trigonal CsAu<sub>3</sub>S<sub>2</sub> (P-3m1) | WC (remark: doubtful: it includes the strain energy of another functional's geometry) | formation energy: -0.45 eV/atom
rhombohedral barium titanium oxide, biaxially strained by -1.5% in the (0001) plane | PBE | strain normal to the (0001) plane: 0.410 %
double perovskite Ba2CoMoO6, +2% biaxial strain in (001), no Poisson relaxation | r2SCAN (remark: doubtful: the cells may differ in a second way, such as a distortion that only some of them made, so their differences needn't come from the stated change) | mean distance to the nearest neighbour: 2.145 Å | shortest distance from Mo to its first shell of neighbours: 1.940 Å | longest distance from Mo to its first shell of neighbours: 1.964 Å
TiSi3C4 (P-4m2) | PBEsol | volume: 11.0 Å³/atom
Pd2Ni2GeSi3 (Pm), -1.5% biaxial strain in the (001) plane | PBE | volume: 13.9 Å³/atom
In3GaAs4 (R3m) | PBEsol | volume: 26.8 Å³/atom
As2Pb2O7 (Fd-3m) | PBE | theoretical band gap: 0.00 eV
tetragonal caesium perrhenate (I4<sub>1</sub>/amd) | vdW-DF (remark: doubtful) | hole mass (harmonic mean over directions): 4.000 m_e
gamma-CuI (F-43m), -2.25% biaxial strain in the (111) plane | PBEsol (remark: doubtful) | mean electronic relative permittivity: 6.739 | long-wavelength refractive index (mean over directions): 2.596 [experiment: unstrained CuI (F-43m): refractive index = 2.346 (at 589 nm, 298 K); unstrained CuI (zincblende, F-43m): electronic permittivity = 5.5]
trigonal trimagnesium diarsenide | HSEsol | theoretical smallest direct gap: 1.643 eV [experiment: Mg3As2 (cubic, Ia-3): band gap = 2.6 eV]
monoclinic Cu<sub>2</sub>OF<sub>2</sub> (C2/m) | rev-vdW-DF2 | density: 5.128 g/cm³ | mean distance to the nearest neighbour: 1.895 Å | lattice constant a: 5.694 Å | lattice constant c: 5.402 Å | β of the conventional cell: 115.3 ° | mean distance from the Cu site to its first shell of neighbours: 1.928 Å
Na3Li3As2 (P3m1) | r2SCAN (remark: doubtful: it includes the strain energy of another functional's geometry) | formation energy: -0.63 eV/atom
monoclinic InAlSb<sub>2</sub> (Cm) | PBE | theoretical band gap: 0.53 eV
tetragonal CoRuGeSi (P4mm), biaxially strained by -3% in the (110) plane | r2SCAN | volume: 12.3 Å³/atom
YScInN3 (P3m1), +4.5% shear strain between [11-20] and [1-100] | PBE0 | theoretical band gap: 2.81 eV
orthorhombic WMoSe<sub>2</sub>Te<sub>2</sub> (Imm2), +3% axial strain along [001] at fixed cross-section | PBE+D3(BJ) | hole mass (harmonic mean over directions): 1.136 m_e | energy relative to the unstrained cell: 8.963 meV/atom | uniaxial stress, positive in tension: 4.301 GPa